Computed values

According to LC-ωPBE-D3(BJ)/SMD//B3LYP-D4, the reaction of Si(OSiH3)3–OSiH3 (model compound for SiO2) with HF and the H3O⁺ ion that cleaves the Si–O linkage in water (microsolvated by 3 additional H2O, c(preassociated etchant) = 1 mol/L, associative path) (remark: this method missed its lab check; the change with temperature is unreliable) has a base-10 logarithm of the per-bond Eyring rate in s⁻¹ at 80 °C and a pre-associated etchant concentration of 1 mol L⁻¹ of -0.5. At the r2SCAN-D4/SMD//B3LYP-D4 level, Ge–H bond cleavage in the germanium cluster model GeH2(GeH3)-H by HF2⁻ in aqueous solution (direct reaction in 1 M etchant without forming an adduct, 3 extra explicit solvent waters) (remark: this method missed its lab check; the change with temperature is unreliable; ωB97M-V's barriers for Ge and SiGe are far above those from measured etch rates) shows a log10(k_Eyring/s⁻¹) per bond at 80 °C with 1 mol/L etchant of -6.2. At the LC-ωPBE-D3(BJ)/SMD//B3LYP-D4 level, Ga-O bond cleavage by H3PO4 in aqueous solution in Ga(OH)2(H2O)-OSn(OH)3 (a cluster model for In, Ga, Zn or Sn oxides such as IGZO or ITO) (plus 3 explicit H2O, etchant conc. 1 M, route beginning with attachment of the incoming group to the metal) (remark: this method missed its lab check; the change with temperature is unreliable; rough, as its top isn't a saddle; the metal has fewer neighbors than in many solids, so may react far more easily than its film; the metal may hold too few waters; ωB97M-V's barriers on metals are below measured ones; forms with a further bridge, which can be much lower, were left out) shows a log10(k_Eyring/s⁻¹) per bond at 80 °C with 1 mol/L etchant of 7.6 and a log10(k_Eyring/s⁻¹) per bond at 160 °C with 1 mol/L etchant of 8.7. According to LC-ωPBE-D3(BJ)/SMD//B3LYP-D4, the reaction of F⁻(aq) with the silicon nitride model cage Si4(NH)6 that breaks the Si–N bond of Si(OH)-NH at one corner (remaining corners terminated with H) (extra explicit waters: 3, etchant: 1 M, mechanism: associative) (remark: this method missed its lab check; the change with temperature is unreliable; ωB97M-V's Si-N barriers are far below those from measured etch rates) has a log10(k_Eyring/s⁻¹) per bond at 80 °C with 1 mol/L etchant of 3.3. According to PBE0-D3(BJ)/SMD//B3LYP-D4, the aqueous cleavage of the Ge-Ge bond of Ge(GeH3)(OH)2-GeH3 (a cluster model of germanium) by water (helped by ethylenediamine) (extra explicit waters: 3, etchant: 1 M, mechanism: associative) (remark: this method missed its lab check; the change with temperature is unreliable; ωB97M-V's barriers for Ge and SiGe are far above those from measured etch rates) has a log10(k_Eyring/s⁻¹) per bond at 80 °C with 1 mol/L etchant of -1.2. At the r2SCAN-D4/SMD//B3LYP-D4 level, HF2⁻-mediated Zr–O bond scission in the ZrO2 model cluster Zr(OH)2F-OZr(OH)3 in water (plus 3 explicit H2O, etchant conc. 1 M, route beginning with attachment of the incoming group to the metal) (remark: this method missed its lab check; the change with temperature is unreliable; the metal has fewer neighbors than in many solids, so may react far more easily than its film; the metal may hold too few waters; ωB97M-V's barriers on metals are below measured ones; forms with a further bridge, which can be much lower, were left out) shows a log10(k_Eyring/s⁻¹) per bond at 80 °C with 1 mol/L etchant of 5.0. At the LC-ωPBE-D3(BJ)/SMD//B3LYP-D4 level, the breaking of the silicon-silicon bond in Si(SiH3)(OH)2-SiH3 (a molecular model of silicon) by the OH⁻ ion in water (extra explicit waters: 3, etchant: 1 M, mechanism: associative) (remark: this method missed its lab check; the change with temperature is unreliable) shows a log10(k_Eyring/s⁻¹) per bond at 80 °C with 1 mol/L etchant of 5.0. At the PBE0-D3(BJ)/SMD//B3LYP-D4 level, the aqueous cleavage of the Si-O bond of Si(OSiH3)2F-OSiH3 (a cluster model of SiO2) by H2F3⁻ (3 further explicit waters, etchant at 1 mol/L, associative path) (remark: this method missed its lab check; the change with temperature is unreliable) shows a log10(k_Eyring/s⁻¹) per bond at 80 °C with 1 mol/L etchant of 3.2. According to ωB97M-V/C-PCM//B3LYP-D4, OH⁻-mediated Si–Sn bond scission in the SiGeSn model cluster SiF3-SnH3 in water (extra explicit waters: 3, etchant: 1 M, mechanism: associative) (remark: this method missed its lab check; the change with temperature is unreliable; rough, as its top isn't a saddle) has a log10(k_Eyring/s⁻¹) per bond at 80 °C with 1 mol/L etchant of 5.5. According to ωB97M-V/C-PCM//B3LYP-D4, the aqueous cleavage of the B-F bond of [BF3-F]⁻ by water (3 further explicit waters, in pure water, direct path with no adduct) (remark: this method missed its lab check; the change with temperature is unreliable) has a log10 of the Eyring rate constant per bond (s⁻¹) in pure water at 80 °C of -9.5 and a log10 of the Eyring rate constant per bond (s⁻¹) in pure water at 160 °C of -6.1. According to DLPNO-CCSD(T)/CBS//B3LYP-D4 plus ωB97M-V/SMD solvation, the breaking of the silicon-silicon bond in SiH2(OH)-SiF3 (a molecular model of silicon) by the OH⁻ ion in water (extra explicit waters: 3, etchant: 1 M, mechanism: associative) (remark: this method missed its lab check; the change with temperature is unreliable) has a log10(k_Eyring/s⁻¹) per bond at 80 °C with 1 mol/L etchant of 4.4. At the ωB97M-V/C-PCM//B3LYP-D4 level, the reaction in which H2O2 oxidizes the Si-Si bond of the silicon model cluster Si(SiH3)2F-SiH3 in water (3 additional explicit water molecules, 1 M etchant, stepwise oxidation) (remark: this method missed its lab check; the change with temperature is unreliable) shows a log10(k_Eyring/s⁻¹) per bond at 80 °C with 1 mol/L etchant of -1.2. At the r2SCAN-D4/SMD//B3LYP-D4 level, Si–H bond cleavage by H2O in the Si(GeH3)F2–H cluster model of SiGe in aqueous solution (associative route in pure H₂O, 3 explicit waters in addition to the reactants) (remark: this method missed its lab check; the change with temperature is unreliable) shows a log10 of the Eyring rate constant per bond (s⁻¹) in pure water at 80 °C of 5.5 and a log10 of the Eyring rate constant per bond (s⁻¹) in pure water at 160 °C of 5.4. At the r2SCAN-D4/SMD//B3LYP-D4 level, the aqueous cleavage of the B-N bond of B(OH)2-NHBH2 (a cluster model of boron nitride) by OH⁻ (extra explicit waters: 3, etchant: 1 M, mechanism: associative) (remark: this method missed its lab check; the change with temperature is unreliable) shows a log10(k_Eyring/s⁻¹) per bond at 80 °C with 1 mol/L etchant of 1.6. At the ωB97M-V/C-PCM//B3LYP-D4 level, Zr-O bond breaking by H3PO4(aq) in ZrO2 modeled as a Zr(OH)3-OZr(OH)3 cluster (plus 3 explicit H2O, etchant conc. 1 M, route beginning with attachment of the incoming group to the metal) (remark: this method missed its lab check; the change with temperature is unreliable; the metal has fewer neighbors than in many solids, so may react far more easily than its film; the metal may hold too few waters; ωB97M-V's barriers on metals are below measured ones; forms with a further bridge, which can be much lower, were left out) shows a log10(k_Eyring/s⁻¹) per bond at 80 °C with 1 mol/L etchant of -3.8 and a log10(k_Eyring/s⁻¹) per bond at 160 °C with 1 mol/L etchant of -1.3. According to PBE0-D3(BJ)/SMD//B3LYP-D4, the aqueous oxidation of the Ga-P bond of Ga(OH)2(H2O)-PH2 (a cluster model of GaP) by Br2 (3 further explicit waters, etchant at 1 mol/L, multistep oxidation) (remark: this method missed its lab check; the change with temperature is unreliable; rough, as its top isn't a saddle; the metal has fewer neighbors than in many solids, so may react far more easily than its film; the metal may hold too few waters; ωB97M-V's barriers on metals are below measured ones) has a log10(k_Eyring/s⁻¹) per bond at 80 °C with 1 mol/L etchant of 10.9. According to LC-ωPBE-D3(BJ)/SMD//B3LYP-D4, HF attack on Si(OH)3-OH in water with cleavage of the Si-O bond (extra explicit waters: 3, etchant: 1 M, mechanism: associative) (remark: this method missed its lab check; the change with temperature is unreliable) has a log10(k_Eyring/s⁻¹) per bond at 80 °C with 1 mol/L etchant of 1.1. According to DLPNO-CCSD(T)/CBS//B3LYP-D4 plus ωB97M-V/SMD solvation, the aqueous oxidation of the Si-Si bond of SiH2(OH)-SiH2PH2 (a cluster model of phosphorus-doped silicon) by HO2⁻ (3 further explicit waters, etchant at 1 mol/L, multistep oxidation) (remark: this method missed its lab check; the change with temperature is unreliable) has a log10(k_Eyring/s⁻¹) per bond at 80 °C with 1 mol/L etchant of 7.2. According to r2SCAN-D4/SMD//B3LYP-D4, the wet-etch step in which aqueous OH⁻ breaks the Si(OH)2-Si bond on a Si(100)-like edge of the H-capped Si10 cage (extra explicit waters: 3, etchant: 1 M, mechanism: associative) (remark: this method missed its lab check; the change with temperature is unreliable) has a log10(k_Eyring/s⁻¹) per bond at 80 °C with 1 mol/L etchant of 3.3. At the r2SCAN-D4/SMD//B3LYP-D4 level, the breaking of the silicon-silicon bond in Si(OH)3-SiH2OH (a molecular model of silicon) by the OH⁻ ion in water (extra explicit waters: 3, etchant: 1 M, mechanism: associative) (remark: this method missed its lab check; the change with temperature is unreliable) shows a log10(k_Eyring/s⁻¹) per bond at 80 °C with 1 mol/L etchant of 4.6. According to DLPNO-CCSD(T)/CBS//B3LYP-D4 plus ωB97M-V/SMD solvation, the aqueous cleavage of the Si-O bond of Si(CH3)(OH)2-OH (a cluster model of a low-k organosilicate) by HF2⁻ (3 further explicit waters, etchant at 1 mol/L, associative path) (remark: this method missed its lab check; the change with temperature is unreliable) has a log10(k_Eyring/s⁻¹) per bond at 80 °C with 1 mol/L etchant of 0.7. At the ωB97M-V/C-PCM//B3LYP-D4 level, the aqueous cleavage of the Ge-Si bond of Ge(SiH3)F2-SiH3 (a cluster model of SiGe) by water (3 further explicit waters, in pure water, direct path with no adduct) (remark: this method missed its lab check; the change with temperature is unreliable; ωB97M-V's barriers for Ge and SiGe are far above those from measured etch rates) shows a log10 of the Eyring rate constant per bond (s⁻¹) in pure water at 80 °C of -13.9 and a log10 of the Eyring rate constant per bond (s⁻¹) in pure water at 160 °C of -10.4. According to r2SCAN-D4/SMD//B3LYP-D4, OH⁻-mediated Sn–O bond scission in the SnO2 model cluster Sn(OH)3-OSn(OH)3 in water (hydrolytic pathway, 1 M etchant, 2 added explicit waters) (remark: this method missed its lab check; the change with temperature is unreliable; the metal has fewer neighbors than in many solids, so may react far more easily than its film; the metal may hold too few waters; ωB97M-V's barriers on metals are below measured ones; forms with a further bridge, which can be much lower, were left out) has a log10(k_Eyring/s⁻¹) per bond at 80 °C with 1 mol/L etchant of 6.0. At the ωB97M-V/C-PCM//B3LYP-D4 level, F⁻-promoted aqueous Si-Si hydrolysis in Si(OH)3-SiH3 (Si cluster model) (extra explicit waters: 3, etchant: 1 M, mechanism: associative) (remark: this method missed its lab check; the change with temperature is unreliable) shows a log10(k_Eyring/s⁻¹) per bond at 80 °C with 1 mol/L etchant of 2.2. According to PBE0-D3(BJ)/SMD//B3LYP-D4, ethylenediamine-assisted hydrolysis of the Si–C bond in the low-k organosilicate cluster model SiF3–CH3 in aqueous solution (extra explicit waters: 3, etchant: 1 M, mechanism: associative) (remark: this method missed its lab check; the change with temperature is unreliable) has a log10(k_Eyring/s⁻¹) per bond at 80 °C with 1 mol/L etchant of -7.7. According to r2SCAN-D4/SMD//B3LYP-D4, the aqueous cleavage of the Si-O bond of SiF3-OB(OH)2 (a cluster model of borosilicate glass) by water (3 further explicit waters, in pure water, associative path) (remark: this method missed its lab check; the change with temperature is unreliable) has a log10 of the Eyring rate constant per bond (s⁻¹) in pure water at 80 °C of 7.7 and a log10 of the Eyring rate constant per bond (s⁻¹) in pure water at 160 °C of 7.4. According to ωB97M-V/C-PCM//B3LYP-D4, the splitting of the germanium–hydrogen bond of Ge(SiH3)F2–H (a cluster mimicking SiGe) by HF dissolved in water (extra explicit waters: 3, etchant: 1 M, mechanism: associative) (remark: this method missed its lab check; the change with temperature is unreliable; ωB97M-V's barriers for Ge and SiGe are far above those from measured etch rates) has a log10(k_Eyring/s⁻¹) per bond at 80 °C with 1 mol/L etchant of -6.2. According to ωB97M-V/C-PCM//B3LYP-D4, Si-O scission by HF(aq) + H3O⁺(aq) in Si(OH)3-OTi(OH)3 (Ti silicate cluster) (microsolvated by 3 additional H2O, c(preassociated etchant) = 1 mol/L, associative path) (remark: this method missed its lab check; the change with temperature is unreliable; the metal has fewer neighbors than in many solids, so may react far more easily than its film; the metal may hold too few waters; forms with a further bridge, which can be much lower, were left out) has a base-10 logarithm of the per-bond Eyring rate in s⁻¹ at 80 °C and a pre-associated etchant concentration of 1 mol L⁻¹ of 3.4. According to LC-ωPBE-D3(BJ)/SMD//B3LYP-D4, aqueous Si-O scission with F⁻ as the etching species (Si(OH)F2-OSiH3 cluster for SiO2) (extra explicit waters: 2, etchant: 1 M, mechanism: associative) (remark: this method missed its lab check; the change with temperature is unreliable) has a log10(k_Eyring/s⁻¹) per bond at 80 °C with 1 mol/L etchant of 2.2. At the LC-ωPBE-D3(BJ)/SMD//B3LYP-D4 level, the reaction in which HF2⁻, accompanied by NH4⁺, splits the Si–N bond of the silicon nitride model fragment Si(OH)3-NHSiH3 in an aqueous medium (microsolvated by 3 additional H2O, c(preassociated etchant) = 1 mol/L, associative path) (remark: this method missed its lab check; the change with temperature is unreliable; ωB97M-V's Si-N barriers are far below those from measured etch rates) shows a base-10 logarithm of the per-bond Eyring rate in s⁻¹ at 80 °C and a pre-associated etchant concentration of 1 mol L⁻¹ of 3.3. At the PBE0-D3(BJ)/SMD//B3LYP-D4 level, Si-Cl cleavage by HF2⁻(aq) in SiCl3-Cl (extra explicit waters: 3, etchant: 1 M, mechanism: associative) (remark: this method missed its lab check; the change with temperature is unreliable) shows a log10(k_Eyring/s⁻¹) per bond at 80 °C with 1 mol/L etchant of 3.8. At the PBE0-D3(BJ)/SMD//B3LYP-D4 level, Si–C bond cleavage in the SiC or SiCO cluster model Si(OH)3-CH2SiH3 by HF2⁻ in aqueous solution (extra explicit waters: 3, etchant: 1 M, mechanism: associative) (remark: this method missed its lab check; the change with temperature is unreliable) shows a log10(k_Eyring/s⁻¹) per bond at 80 °C with 1 mol/L etchant of -9.4.